Calculated properties

## AuCoSn2 in R3
LAK results
remark: doubtful: it includes the strain energy of another functional's geometry
enthalpy of formation: 0.21 eV/atom

## KRbCd2F6 in #225
PET-OMat-S (machine-learned potential) results
longitudinal acoustic velocity (polycrystalline average): 4.443 km/s
transverse sound velocity vt of the polycrystalline aggregate: 2.266 km/s
ΘD (elastic): 288.1 K

## GaSbSe2Te, nanosheet, ε_biax = +1.5% in plane
rSCAN results
remark: doubtful
E_vac − E_VBM: 5.68 eV

## Zr3CN in #161
DFT-LDA results
average volume per atom: 14.4 Å^3/atom